First-principles data

We ran MS0 on Ba$_{3}$SrPb$_{2}$S$_{8}$ in C2, No. 5 and found that its volume is 31 Å³ per atom.
We ran r²SCAN on Ta3Mo in Immm and found that its volume is 17 Å³ per atom.